* MgMnHfSe₄ [Imma], point defect Bi_Mn, substituted fraction x = 1/4: r²SCAN substitution energy 1.80 eV